{"formula": "amorphous InGaZnO4 (cooled at 270 K/ps)", "case": "O atom (bonded to 2 Ga and 1 Zn; 3.99 Å from the defect) at interstitial H (charge +1; as a hydroxyl; nearest metals Ga at 2.3 Å, Ga at 2.5 Å, In at 3.2 Å, Ga at 3.4 Å and In at 3.5 Å)", "xc": "DFT-r2SCAN", "remark": "not checked against measurements; a learned potential made the glass; includes a lasting rearrangement of the glass; without the cell's charged background, about 0.2 eV higher per unit of positive charge; with the core hole its sign may differ", "initial-state chemical shift of the O 1s binding energy from its mean in the defect-free film [eV]": 0.72, "O 1s binding energy shift in the initial-state approximation, relative to the same atom without the defect [eV]": 0.25}